DFT results

When hexagonal ZrMoS$_{4}$ (#187) (+3% biaxial strain in the (0001) plane, other dimensions held) is calculated with GFN1-xTB (tight binding) (remark: doubtful: it relaxed to a cell whose proportions differ from the given one's by over 8%), the energy relative to the unstrained cell is 18.94 meV/atom and the mean in-plane stress, positive in tension is 4.870 GPa. We ran DFT-PBEsol on rhombohedral ordered Sc$_{0.5}$In$_{0.5}$N (#166) (-1.6% biaxial strain in the (0001) plane) and found that its energy relative to the unstrained cell is 8.676 meV/atom and its mean in-plane stress, positive in tension is -7.522 GPa. We ran GFN1-xTB (tight binding) on WMoSSe3 (P3m1) (-1.6% uniaxial strain along [11-20]) and found that its energy relative to the unstrained cell is 2.407 meV/atom and its uniaxial stress, positive in tension is -2.624 GPa. When Cd4SeTe3 (R3m) (+3% biaxial strain in the (10-10) plane) is calculated with optB88-vdW, the energy relative to the unstrained cell is 10.22 meV/atom and the mean in-plane stress, positive in tension is 1.536 GPa. When chalcopyrite CuGaSe2 (I-42d) (-1.5% biaxial strain in the (001) plane) is calculated with DFT (LDA), the energy relative to the unstrained cell is 2.821 meV/atom and the mean in-plane stress, positive in tension is -1.424 GPa. When monoclinic GeSiN$_{2}$O (#8) (-1.5% uniaxial strain along [100], other dimensions held) is calculated with PET-MAD-S 1.6 (machine-learned potential), the energy relative to the unstrained cell is 1.771 meV/atom and the uniaxial stress, positive in tension is -2.889 GPa. We ran PET-OMat-S (machine-learned potential) on orthorhombic HfTa$_{2}$NbC$_{4}$ (#65) (+3% uniaxial strain along [100], other dimensions held) and found that its energy relative to the unstrained cell is 15.92 meV/atom and its uniaxial stress, positive in tension is 14.26 GPa. We ran PET-OMAD-S (machine-learned potential) on orthorhombic MoPAs (#36) (+2.4% uniaxial strain along [100]) and found that its energy relative to the unstrained cell is 4.665 meV/atom and its uniaxial stress, positive in tension is 4.135 GPa.